DFT results

| Compound | Case | Functional | Remark | Interstitial F E<sub>m</sub> ∥ [-101] [eV] | Interstitial F E<sub>m</sub> ∥ [1-21] [eV] |
|---|---|---|---|---|---|
| F diffusion along the coincidence interface between Rh (111) and the (0001) face of β-Si<sub>3</sub>N<sub>4</sub> | near-coincidence 25:3 cell, rotated through 30°, Si<sub>3</sub>N<sub>4</sub> layer under 2% and 2% in-plane strain | RPBE | the same calculation in r2SCAN missed its lab check; an idealized interface; metastable, as the host can rebuild around the defect | 1.62 | 1.62 |